r2SCAN gives YPd in Cmcm (under uniaxial strain of -2.4% in the [010] direction) a minimum optical phonon frequency ω_min at the Γ point (imaginary modes negative) of 92.28 cm-1. r2SCAN+SOC gives Al2In2PAsSb2 in Cm (under uniaxial strain of -0.5% in the [100] direction) an elastic strain energy of 0.215 meV/atom and a stress along the uniaxial loading direction (positive for tension) of -0.492 GPa. r2SCAN+SOC gives Au3Ag2Sn in R32 a V/N of 18.1 Å³/atom. MACE-MPA-0 (machine-learned potential) gives Zn2STe in R3m (remark: without LO-TO splitting) a highest Γ-point phonon frequency of 289 cm-1. HSE06 gives LaBN2 in R-3m (-2.25% (10-10) biaxial strain, out-of-plane dimension fixed) a theoretical Eg^dir of 4.263 eV. PBEsol gives DyMn2O6 in P-31m (remark: not the ground state) a V/N of 10.9 Å³/atom. SevenNet-0 (machine-learned potential) gives BaCdTiSe4 in P4/nbm a bulk modulus B of 19 GPa. PET-OMat-S (machine-learned potential) predicts that HfNbFe in Imma has a formation energy of -0.14 eV atom⁻¹.